formula & space group & case & functional & result \\
\hline
Li3RhH6 & C2/m & - & PBEsol & mh* (harmonic average over directions) 0.486 m_e \\
KAg3ZrSe2S2 & Cmm2 & +1% biaxial strain in the (001) plane & r2SCAN & mh* (harmonic average over directions) 1.054 m_e; elastic strain energy 0.971 meV atom⁻¹; average in-plane stress (σxx + σyy)/2 (tensile > 0) 0.585 GPa \\